Formula  Space group  System  Theory  Calculated band gap [eV]  experiment
intermetallic YZn₂Ga  -  slab model of the (101̄0) surface, slab thickness of about 7 Å, surface indexed in the ordered cell  HSE06  0.0  -
intermetallic CaSc₄Ga₅  P4/mmm  (101)-oriented surface, t_film = 9.9 Å  HSE06  0.0  -
Mg₃MoN₄ (magnesium molybdenum nitride)  C2/m  -  r²SCAN+D3(BJ)  1.9  -
Ti2InN  P63/mmc  -  HISS  0.0  band gap 0 eV (Cr2AlC type, a metal, no gap)